Calculated properties

Task: estimate the PBEsol on HSE06 geometries result for fluorine in an interstitial position paired with zinc on a lattice site in silicon (charge +1, spin 1, about Cs symmetry, nucleus: Si with 4 Si at 2.34 to 2.36 Å, 5.76 Å from the atom with the most spin) (remark: the ground state is unsure; not fully relaxed; sensitive to the k-mesh).
Answer: Voronoi atomic spin population ρ 0.013 electrons

Task: estimate the HSE06 result for fluorine in an interstitial position paired with a fluorine substitutional on oxygen in monoclinic hafnium oxide (P2_1/c, no. 14) (charge +1, spin 1/2, on the O site with 3 Hf at a mean 2.08 Å, about C1 symmetry, nucleus: Hf with 7 O at 2.06 to 2.20 Å, 2.16 Å from the atom with the most spin) (remark: a lower, rearranged state exists).
Answer: Voronoi atomic spin population ρ -0.016 electrons, integrated s spin density inside the atomic PAW sphere -0.001 electrons, PAW-sphere p spin population of the atom -0.001 electrons and d contribution to the site's PAW-sphere spin magnetisation -0.016 electrons

Task: estimate the PBEsol on HSE06 geometries result for a zinc substitutional on silicon in β-silicon nitride (charge 0, spin 1, about Cs symmetry, nucleus: Si with 4 N at 1.72 to 1.73 Å, 4.1 Å from the atom with the most spin, mean of 2 alike).
Answer: Voronoi atomic spin population ρ 0.000 electrons

Task: estimate the HSE06 result for Ge on Si's site next to a vacancy of O in alpha-quartz SiO2 (P3221) (charge +1, spin 1/2, about C1 symmetry, nucleus: Si with 4 O at 1.58 to 1.81 Å, part of the defect, 4.37 Å from the atom with the most spin) (remark: this charge is never the stable one).
Answer: Voronoi atomic spin population ρ 0.001 electrons